Calculated properties

DFT-r2SCAN run on Pb1 Si9 (R3m, no. 160), (11-20) slab, 5.9 Å film finished: surface energy = 1.14 J/m²
DFT-HSE06 run on trigonal strontium digermanide, (11-20) slab, 10.3 Å film (remark: doubtful: the k-mesh, or the interpolation on it, may be too coarse) finished: work function = 3.64 eV
revPBE+D3(BJ) run on antimony(III) selenide, neutral Se-site vacancy (3-fold site) in a sheet, 35-atom cell, Se-rich (remark: doubtful: it includes the strain energy of another functional's geometry) finished: formation energy = 1.65 eV
DFT-PBEsol run on Al1 In5 P6 (P-4m2, no. 115), neutral antisite In on the P sublattice (site 3 of 3), 24-atom cell (remark: doubtful) finished: net spin moment of the cell = 0.223 μB, largest spin moment on one atom = 0.037 μB